Computed values

Cr3GeC (Cmcm) by DFT-PBEsol => density of states within about 0.4 eV of the Fermi level 1.017 states/eV per atom, spin polarisation near the Fermi level 4.32 %, largest spin moment on one atom 0.600 μB
Mg2YGe2 (I4/mmm), La_Y, 1 in 5 by DFT-r2SCAN => density of states within about 0.4 eV of the Fermi level 0.385 states/eV per atom
Mg3Pt12Ge (P4/mmm), neutral Ge-on-Pt antisite (site 2 of 5), 32-atom cell by DFT-r2SCAN => density of states within about 0.4 eV of the Fermi level 0.610 states/eV per atom
RuTlTeO6 (P312), neutral He interstitial, 27-atom cell by DFT-r2SCAN => density of states within about 0.4 eV of the Fermi level 0.258 states/eV per atom, spin polarisation near the Fermi level -33.47 %, net spin moment of the cell 3.774 μB, largest spin moment on one atom 1.254 μB
MgFePd6 (P4/mmm), In_Mg, 1 in 4 by DFT-HSE06 => density of states within about 0.4 eV of the Fermi level 0.468 states/eV per atom, spin polarisation near the Fermi level -37.36 %, net spin moment of the cell 19.61 μB, largest spin moment on one atom 3.834 μB
fluorite-type PtSn2 (Fm-3m), Pb_Sn, 1 in 16 by rev-vdW-DF2 => density of states within about 0.4 eV of the Fermi level 0.365 states/eV per atom
Sc2Ru4GaAl (P4/mmm) by DFT-PBEsol => density of states within about 0.4 eV of the Fermi level 0.990 states/eV per atom
Co2Te2ClBr (Pmm2), neutral V_Te (site 2 of 2), 24-atom cell by r2SCAN+rVV10 (remark: doubtful) => density of states within about 0.4 eV of the Fermi level 0.386 states/eV per atom